La4Sb3S [P2/c]; r²SCAN; atomic volume: 32.8 Å³ per atom